First-principles data

formula  symmetry  theory  remark  energy of mixing from SrO and BaO in the Fm-3m structure [meV/atom]
BaO$_2$Sr  P4/mmm, tetragonal  DFT (PBE)  doubtful: it includes the strain energy of another functional's geometry  44.63